First-principles data

At the DFT-r2SCAN level, Ca on Ga's site next to a vacancy of Ga in wurtzite GaN in P63mc (net spin 1 μB at charge -1 and 2 μB at charge -2, in a metastable form at charge -2) (remark: one charge is never the lowest (negative U); the pair isn't bound at some charges; one charge would lose its carrier to a band; such values missed their lab check) shows a Franck–Condon relaxation energy in charge state -1 after a vertical transition from charge state -2 of 0.90 eV, a S (q = -1, from the q = -2 geometry) of 32, an effective phonon energy at charge -1, -1/-2 configuration coordinate of 25 meV, an effective phonon energy at charge -2, -1/-2 configuration coordinate of 27 meV and a photoluminescence linewidth at 0 K for recombination of a valence-band hole with the defect in charge state -2 of 0.41 eV. According to HISS, the (Hf_Si–C_Si) defect complex in β-Si3N4 in P63/m (net magnetization 1 μB (q = -1), 0 μB (q = -2)) (remark: it has rearranged away from the named sites; such values missed their lab check) has a Franck–Condon relaxation energy in charge state -1 after a vertical transition from charge state -2 of 3.36 eV and a Franck–Condon relaxation energy in charge state -2 after a vertical transition from charge state -1 of 1.85 eV.